With r²SCAN+rVV10, we obtain for the etch step (*Ge)(*Si)(*SiH)GeH + H2O2(g) → (*Si)(*SiH)GeH(OH) + *Ge(OH) (H2O2 breaking the Ge-Ge back bond) on Si0.5Ge0.5(100)-2×1 with one H saturating the dangling bond of each dimer atom (Ge bound before reaction to one H (1.54 Å), two Si (2.40 and 2.46 Å) and another Ge (2.44 Å), of which the 2.44 Å bond breaks, 1.22 nm² in-plane cell) (remark: one random arrangement of the alloy) a zero-point contribution to the adsorption energy of the reactant of 0.03 eV and a ΔE_ZPE for forming the product from the separated reactants of 0.04 eV.
Calculations on the reaction N-SiH(NMe2)2* + N → N-Si(NMe2)2* + NH (hydrogen abstraction by a radical; following N-H* + SiH(NMe2)3 → N-SiH(NMe2)2* + HNMe2; the grafted Si is bonded to one NH of the surface) on β-Si3N4(0001) slab with 6.0 NH2 and 6.0 NH surface sites per nm² (lateral cell size 1.50 nm²) with r²SCAN+rVV10 (remark: no other adsorption site was searched) yield a zero-point vibrational energy (ZPVE) correction to the adsorption energy prior to reaction of 0.01 eV.